Within DFT (PBEsol), T-lanthanum copper oxide (I4/mmm) is found to have an electronic density of states near the Fermi level (within about 0.2 eV) of 0.161 states/eV per atom. CoNi3Si4 (R3) (+2% uniaxial strain along [0001]) was studied in DFT (PBEsol), where its electronic density of states near the Fermi level (within about 0.2 eV) equals 0.289 states/eV per atom, its strain energy equals 3.088 meV per atom and its uniaxial normal stress (compression negative) equals 4.446 GPa. Al4NiTi (Amm2) (+3% shear strain between [100] and [001]) was studied in DFT (PBEsol), where its electronic density of states near the Fermi level (within about 0.2 eV) equals 0.541 states/eV per atom, its strain energy equals 3.776 meV per atom and its σ_shear equals 2.805 GPa. Within DFT (PBE), FeB-type titanium monosilicide (Pnma) (+3% uniaxial strain along [010], other dimensions held) (remark: doubtful) is found to have an electronic density of states near the Fermi level (within about 0.2 eV) of 0.316 states/eV per atom.